Computed values

| crystal | space group | case | method | remark | result |
|---|---|---|---|---|---|
| post-reaction complex of the ligand exchange RhHCl2 + AlH3 → RhH2Cl + AlH2Cl in the gas phase | - | triplet | r²SCAN-D4//ωB97X-D3(BJ) | not checked against measurements | ΔH_298 with respect to the isolated reactants -223.1 kJ/mol |
| quartz (O2Si) | P3221 | defect pair of Si-site Sn and a Li interstitial, in its lowest form at each charge | DD-r²SCAN | not checked against measurements | relaxation volume in charge state +1 with the Fermi level at the valence band maximum 16.6 Å³; relaxation volume for q = +1, EF at the CBM 37.3 Å³; slope of defect formation energy vs. (001) biaxial tensile strain, charge state +1, Fermi level at VBM -88 meV/%; minimum ∂E_form/∂ε over orientations, uniaxial tension along [100] with lateral relaxation, charge state +1, Fermi level at Ev -63 meV/%; strain coefficient of the formation energy (tension positive) for uniaxial loading along [100] with free lateral relaxation, most positive over orientations, charge +1, Fermi level at EV 13 meV/% |
| amorphous ternary oxide containing indium and gallium in a mole ratio of 2 to 1 | - | In atom (bonded to 5 O; to 6 O without the defect; 2.72 Å from the defect) at two interstitial H from a split H2 (charge 0; as one H on metal and a hydroxyl; the metals nearest to either H are In at 1.8 Å, Ga at 2.6 Å, In at 2.7 Å, In at 2.7 Å and In at 2.8 Å) | LAK on r²SCAN geometries | such values missed their lab check, which had only other elements; a learned potential made the glass | ¹¹⁵In quadrupolar coupling constant C_Q -320 MHz |
| m-O2Zr | - | Zr-site vanadium, charge +2, spin 1/2, about C1 symmetry, nucleus: O with 3 Zr at 2.15 to 2.22 Å and 1 O at 2.42 Å, with the most spin | HSE06 hybrid DFT | a lower, rearranged state exists | l = 1 component of the spin population in the atom's PAW sphere 0.642 electrons |
| wurtzite GaN | - | Ga-site Sr, charge +1, spin 1, about Cs symmetry, nucleus: Ga with 4 N at 1.92 to 1.96 Å, 1.96 Å from the atom with the most spin, mean of 2 alike | r²SCAN on HSE06 geometries | - | nuclear quadrupole coupling constant (NQCC) of gallium-69 20.4 MHz; Voronoi atomic spin population ρ -0.008 electrons |
| bare Ta(110) | - | surface Ta atom (bonded to H and 10 Ta, and to C and Ga of the adsorbate; 0.3 Å above the adsorbate-free surface's top heavy atom) beside the adsorbed product of the step GaMe3 → GaMe2* + Me*, coverage 0.81 per nm² | PBEsol ΔSCF on r²SCAN+rVV10 geometries | its lab check passed, but had no case like this; the product may have lower forms | Ta 4f7/2 binding energy (referenced to the Fermi level, calibrated to one measured line) 22.25 eV; Ta 4f7/2 binding energy shift relative to the substrate peak 0.68 eV |
| a-HfO2-coated WSe2 monolayer | - | O atom (bonded to 2 Hf at 1.96 to 2.00 Å with an angle of 107°; 3.9 Å from the defect's centre; 0.8 Å into the amorphous HfO2 from the interface) at a Se vacancy with added 2 H (charge 0; 2.0 Å into the monolayer WSe2 from the interface) in a stack | PBEsol ΔSCF on HSE06+D3(BJ) geometries | atoms' shifts narrowly missed their lab check; one small model of the interface | O 1s binding energy shift relative to the average inside the defect-free amorphous HfO2 -0.59 eV; ΔE_init(O 1s) relative to the mean binding energy inside defect-free a-HfO2 -0.40 eV; total minus initial-state O 1s BE shift, both measured from the mean line inside the amorphous HfO2 with the defect absent -0.19 eV |
| amorphous indium gallium zinc oxide with an atomic ratio of In:Ga:Zn = 1:4:1 | - | H atom (of a hydroxyl; nearest O at 0.968 and 2.37 Å; its O has Zn at 1.92 Å (which has 3 O), Zn at 2.06 Å (4 O), Ga at 2.22 Å (6 O)) at an O vacancy holding two H (charge +2; as one H on metal and a hydroxyl; the missing O was bonded to 1 In, 1 Ga and 2 Zn; nearest metals Zn at 1.9 Å, Zn at 2.0 Å, Ga at 2.2 Å, In at 2.4 Å and Ga at 3.5 Å) | LAK on r²SCAN geometries | such values missed their lab check, which had only other elements; a learned potential made the glass; the structure isn't a minimum in HSE06 | electric quadrupole coupling constant C_Q of the ²H nucleus 0.289 MHz; electric field gradient asymmetry parameter 0.03 |
| non-crystalline HfO2 layer over a non-crystalline InGaZn4O7 underlayer | - | O atom (bonded to 1 Zn at 1.97 Å and 2 Hf at 2.00 to 2.18 Å; 3.5 Å from the defect's centre; 1.2 Å into the amorphous HfO2 from the interface) at an O vacancy (charge 0; 2.0 Å into the amorphous InGaZn4O7 from the interface) in a stack | HSE06 ΔSCF | atoms' shifts narrowly missed their lab check; one small model of the interface; includes a wider rearrangement of the stack; atoms move off their sites | O 1s core-level shift (CLS) referenced to the same atom in the defect-free cell 0.81 eV |
| monoclinic HfO2 | P21/c | Nb on Hf's site next to interstitial F, charge -2, spin 1, about C1 symmetry, nucleus: O with 3 Hf at 2.14 to 2.25 Å and 1 Nb at 2.19 Å, 2.19 Å from the atom with the most spin | PBEsol on HSE06 geometries | - | isotropic hyperfine interaction with the oxygen-17 nucleus 1.38 MHz; ¹⁷O anisotropic hfi parameter (A∥ − a)/2 2.01 MHz; ¹⁷O quadrupole coupling constant 1.07 MHz; Voronoi atomic spin population ρ 0.068 electrons |
| Cu-for-Mo substitution at the (114)[1-10] symmetric tilt grain boundary in MoSi2 with the C11b structure | - | substituting for Mo 2.1 Å from the boundary plane, one solute atom per 0.81 nm² | r2SCAN meta-GGA | not checked against measurements | impurity segregation energy with respect to a substitutional lattice site in bulk MoSi2 (negative if bound) -1.38 eV |
| thermal ALD of ZrSi2 on Si-terminated ZrSi2(021) (axes c < a < b) from ZrCpCl3, then Si2Cl6, then H2 | - | doses: 10 Pa for 2 s then 100 Pa for 10 s then 100 Pa for 10 s, with 5 s purges | a mean-field microkinetic model on optB88-vdW//rev-vdW-DF2 (worse than guessing on published processes) | this model missed its lab check; the model has no sink for the precursor's carbon, so any that stays limits growth; no growth of ZrSi2; that may be false, as this functional puts deposition too far uphill | net per-cycle Si growth at 300 °C 0.00 atoms/nm²; net per-cycle Zr growth at 300 °C 0.00 atoms/nm² |